First-principles data

r2SCAN+rVV10//rev-vdW-DF2 gives the conversion of surface-bound BH₃ to surface-bound BH₂ and one H adatom on Rh(211) with acac preadsorbed at an areal density of 1.7 nm⁻² (1.78 nm² cell, acac: acetylacetonate) (remark: the same calculation in rev-vdW-DF2 missed its lab check on clean surfaces' barriers; an adsorbed state may be short-lived; the slab's lower magnetic state isn't used) a reverse barrier referenced to the products adsorbed separately of 0.50 eV.
harmonic transition-state theory on r2SCAN+rVV10//rev-vdW-DF2 predicts that the reaction Ru(cymene)(chd)* → Ru(cymene)* + chd* on Ru(0001) precovered with 5.7 CO per nm² (1.59 nm² cell, chd: 1,3-cyclohexadiene, cymene: p-cymene) (remark: the same calculation in rev-vdW-DF2 missed its lab check on clean surfaces' barriers; the barrier may be too high, as the path starts above the reactants' lowest state; the path may rise further; any barrier to entering the layer is left out; only an estimate, as no saddle converged; may be too fast, as any rise to the separated fragments isn't counted) has a common logarithm of the reaction probability per surface collision from the gas phase at 300 °C, layer blocking not included of 0.0.
rev-vdW-DF2 predicts that the adsorbed-state dissociation Ru(CH₃NC(CH₃)NCH₂)* → Ru* + CH₃NC(CH₃)NCH₂* on RuAl(110) terminated by both Al and Ru (remark: this method puts whole depositions too far uphill) has a ΔE_rxn (species adsorbed separately) of 0.12 eV.
PBEsol ΔSCF on r2SCAN geometries gives C on O's site next to Ti on Zr's site in monoclinic ZrO2 (space group P21/c) (charge +2, on the O site with 3 Zr at 2.05 to 2.16 Å, atom: O with 1 C at 1.49 Å, 2 Zr at 2.21 to 2.22 Å and 1 Ti at 2.34 Å, 1.5 Å from the defect) (remark: such values missed their lab check) an O 1s binding energy shift with respect to the corresponding site in the pristine bulk of 1.71 eV and a ΔE_B(O 1s) relative to the perfect-crystal O site average of 1.49 eV.